Computed values

amorphous indium zinc oxide with an atomic In:Zn ratio of 1:1, O atom (neighbours In at 1.97 Å (which has 5 O), In at 2.08 Å (6 O), In at 2.12 Å (6 O); 3.8 Å from the defect) at an O vacancy (charge +2; the missing O was bonded to 3 In and 1 Zn; nearest metals In at 2.1 Å, Zn at 2.5 Å, In at 2.6 Å, In at 2.6 Å and In at 3.5 Å); LAK on r²SCAN geometries (remark: such values missed their lab check; a learned potential made the glass; includes a lasting rearrangement of the glass); ¹⁷O quadrupolar coupling constant C_Q 6.02 MHz; asymmetry η<sub>Q</sub> of the quadrupole coupling tensor 0.41
the gas-phase dissociation PI3 → PI2 + I; B2GP-PLYP-D3(BJ)//ωB97X-D3(BJ) (remark: not checked against measurements); bond strength (BDE, 0 K) 1.86 eV
TiI4 adsorbed on fluorinated α-Al2O3(0001), with 15.3 bridging F per nm², coverage 0.73 per nm², intact; r²SCAN+rVV10; adsorption-induced deformation energy of the surface 0.00 eV; adsorbate strain energy (distortion/interaction analysis) 0.00 eV; interaction term of the adsorption energy, with adsorbate and surface in their deformed geometries -0.45 eV; nonlocal dispersion component of E<sub>ads</sub> -0.38 eV; change in zero-point energy upon adsorption 0.01 eV; highest-frequency harmonic mode of the adsorbate 330 cm-1
the gas-phase dissociative electron attachment e⁻ + WCp(NO) → W(NO) + Cp⁻; PBE0-D3(BJ)//ωB97X-D3(BJ) (remark: not checked against measurements; a ground state's spin is unsure); thermochemical threshold at 0 K 2.44 eV
bcc Mo(110) / 7.5 Cl atoms per nm² / CsCl-type NiAl(110) junction, bottom-to-top order, 9:6 surface-cell match, maximum strain 2.5%, 16° twist between close-packed rows of successive crystals; LAK + Landauer transport (remark: the same calculation in r2SCAN missed its lab check on sharp joins of pure metals; an idealized interface); resistance-area product 3.28 fΩ m²; average electron reflection coefficient, incident from the bottom Mo 78.0 %; average reflection probability of electrons arriving from the overlying NiAl 77.5 %; areal Landauer conductance 0.2371 ×10¹⁵ S/m²
[CH3][N]1[SiH]2[N]([CH3])[C]12[CH3] adsorbed on Co(0001); optB88-vdW//rev-vdW-DF2 (remark: the same calculation in rev-vdW-DF2 missed its lab check on binding energies; some starts fell apart, so it may be short-lived); free energy of adsorption with harmonic vibrational contributions at 200 °C and 10 Pa -1.98 eV; free energy of adsorption with harmonic vibrational contributions at 300 °C and 10 Pa -1.71 eV; free energy of adsorption with harmonic vibrational contributions at 400 °C and 10 Pa -1.44 eV
gaseous Hf(MeCp)(NMe2)2, name: bis(dimethylamido)(methylcyclopentadienyl)hafnium; r²SCAN-D4//ωB97X-D3(BJ) (remark: not checked against measurements); vertical IE 5.48 eV; adiabatic ionization potential 5.20 eV
wurtzite-type Al<sub>0.67</sub>Sc<sub>0.33</sub>N with boron substituted on 8.33% of the cation sites, -2% biaxially strained (0001) film, disorder represented by a single Al<sub>28</sub>Sc<sub>16</sub>B<sub>4</sub>N<sub>48</sub> SQS, concerted polarization flip through the flat-layered hexagonal structure; DFT-PBEsol; P<sub>sp</sub> (half the switching charge along c) 110.1 μC/cm2
reaction Ru(cymene)(chd)* + O* → Ru(cyclo[C(C(CH3)2)CHCHC(CH3)CHCH])(chd)* + OH* on Ru(0001), chd: 1,3-cyclohexadiene, cymene: p-cymene; r²SCAN+rVV10//rev-vdW-DF2 (remark: this method puts whole depositions too far uphill; a bond is so stretched that an adsorbate may be little more than its pieces); reaction energy with each species adsorbed separately -1.66 eV
hydroxylated low-quartz SiO<sub>2</sub>(0001) with 9.7 geminal Si-OH per nm², etch step (*O)2SiF(OH) + HF(g) + H2O(g) → (*O)SiF2(OH) + *OH + H2O(g) (HF breaking the Si-O back bond, with H2O as the proton's relay), periodic surface cell, 1.44 nm² in area; r²SCAN+rVV10 (remark: not checked against measurements; a better way to the gas may need less); E<sub>des</sub>(product) 0.64 eV
the gas-phase reaction YCp3(NHMe2) → YCp3 + HNMe2; ωB97M(2)//PBE0-D3(BJ) (remark: not checked against measurements); bond dissociation enthalpy at 298 K 77.9 kJ mol⁻¹
gas-phase dissociation 4-MeC6H4NH2 → C6H6N (SMILES Nc1cc[c]cc1) + CH3, parent molecule: 4-methylaniline; ωB97M-V//ωB97X-D3(BJ) (remark: not checked against measurements); bond strength (BDE, 0 K) 4.48 eV
0°-aligned WS<sub>2</sub> homobilayer with a lateral offset midway between those of AbA BcB and AbA CaC stacking, bottom-up stacking notation, uppercase anions, clamped-ion calculation in an external out-of-plane field D/ε0 (up is positive); r²SCAN+rVV10 (remark: not checked against measurements); ΔE relative to AbA BcB stacking at 2 V/nm 13.27 meV per unit cell
t-ZrO<sub>2</sub>:Gd (P42/nmc) with 6.25% Gd on the cation sublattice and 1.56% charge-compensating V_O on the O sublattice, epitaxial constraint: polar phase (111), biaxial strain -2%, orientation of lowest energy for this phase, 1 SQS, Zr<sub>30</sub>Gd<sub>2</sub>O<sub>63</sub>; r²SCAN+rVV10; theoretical density 6.262 g/cm³; effective frequency of the polar phonons 244 cm-1
CuAl<sub>2</sub> (copper dialuminide) in I4/mcm, substitutional-interstitial Ti-C pair (Ti on the Al site), θ phase structure, 96-site supercell, 2.07 Å apart, sharing 3 host neighbours, C beside 4 Al; PBEsol on rescaled r²SCAN geometries (remark: not checked against measurements; the interaction reaches far, so further shells and periodic images may matter; may not be converged with the k-mesh); E<sub>b</sub> (positive if bound) 0.157 eV
the Nb adatom on Al-terminated D022 Al3Nb(110), ideal cut, lowest-energy termination; PBEsol + transition-state theory with r²SCAN vibrations (remark: the same calculation in r2SCAN missed its lab check on pure metals' adatoms; its lowest form is Nb on Al's site plus Al adatom); log10 of the defect diffusivity along [-110] in cm²/s at 300 °C -13.0; common logarithm of the surface mass-transport product δD (cm³/s) for diffusion along [-110] in stoichiometric material at 100 °C -52.9; common logarithm of the surface mass-transport product δD (cm³/s) for diffusion along [-110] in stoichiometric material at 300 °C -37.7; common logarithm of the surface mass-transport product δD (cm³/s) for diffusion along [-110] in stoichiometric material at 400 °C -33.4